rhombohedral AgCs3Se2 [R-3c]
functional: r2SCAN+rVV10
volume per atom: 43.6 Å³ per atom